DFT results

Within HSE06, Ga2AlBSb4 (P3m1) is found to have a volume of 26.2 Å³ per atom.

Y3Pt2CuAl3 (P-62m) was studied in HISS, where its calculated energy band gap equals 0.00 eV.

PtCu (P4mm) was studied in vdW-DF, where its enthalpy of formation equals -0.12 eV per atom.

AuAgAl2 (P4/mmm) was studied in LDA, where its electronic density of states near the Fermi level (within about 0.2 eV) equals 0.281 states/eV per atom.

Within MACE-MPA-0 (machine-learned potential), Cd2Si2PAs3 (C2) is found to have an enthalpy of formation of -0.15 eV per atom.

Within r2SCAN+SOC, SrPd2Au4 (I4/mmm) is found to have an enthalpy of formation of -0.46 eV per atom.

MgY3C (Pm-3m) (+3% uniaxial strain along [110]) was studied in PBEsol, where its electronic density of states near the Fermi level (within about 0.2 eV) equals 1.330 states/eV per atom, its strain energy equals 5.299 meV/atom and its uniaxial stress (tension positive) equals 2.639 GPa.

EuAg3Ga (I4mm) was studied in PET-OMat-S (machine-learned potential) (remark: doubtful: it relaxed to a cell whose proportions differ from the given one's by over 8%), where its elastic stiffness c44 equals 17.33 GPa, its VRH Poisson's ratio equals 0.402, its isotropic aggregate VP equals 2.953 km/s, its transverse sound velocity vt of the polycrystalline aggregate equals 1.197 km/s and its Debye temperature from elastic constants equals 143.0 K.